Simulation summary

BaMg3La2 in P4/mmm
functional: HISS
remark: without LO-TO splitting
highest Γ-point phonon frequency: 198 cm⁻¹

Hf₃S₄Te₂ in P3̄m1, no. 164
functional: r2SCAN+rVV10
remark: without LO-TO splitting
highest Γ-point phonon frequency: 311 cm⁻¹

BaSr₃Zn₂ in P4mm, no. 99
functional: HSE
remark: without LO-TO splitting
highest Γ-point phonon frequency: 109 cm⁻¹

δ-Al₃Pd₂ in P3̄m1, no. 164, at 3 GPa
functional: MEAM (force field)
remark: without LO-TO splitting
highest Γ-point phonon frequency: 336 cm⁻¹